DFT results

According to r²SCAN, ordered BeTe0.5S0.5 (space group I-42d, tetragonal) has a maximum longitudinal piezoelectric coefficient e_33* of 0.31 C m⁻², a max. longitudinal piezo coefficient d of 2.3 pC/N, a maximum shear piezoelectric coefficient d of 4.0 pC/N, a hydrostatic charge coefficient d_h (absolute value) of 0.0 pC/N, a highest longitudinal piezoelectric coefficient g of 31.8 mV m/N and a maximum thickness-mode electromechanical coupling coefficient k_t² of 0.8 %.